Calculated properties

Calculations on tetragonal Zn$_2$OSe(110) in I-42d, no. 122 (Zn-terminated, with OSe beneath, from the bulk band edges) with hybrid DFT (HSE06) yield an ionization energy of 6.31 eV.
Calculations on monoclinic Sr$_6$Bi$_2$AsP(001) in P2$_1$/c, no. 14 (terminated by a half-occupied layer of Sr$_2$Bi$_2$, with 2 Sr beneath, from the bulk band edges) with hybrid DFT (HSE06) yield an ionization energy of 3.92 eV.
With DFT (r2SCAN), we obtain for triclinic Sr$_3$Al$_4$O$_9$(001) in P-1, no. 2 (Al-terminated, with 3 O beneath, from the bulk band edges) an ionization energy of 6.02 eV.
With r2SCAN+rVV10, we obtain for tetragonal Ba$_2$OTe(001) in P4/nmm, no. 129 (Ba-terminated, with Te beneath, from the bulk band edges) an ionization energy of 4.16 eV.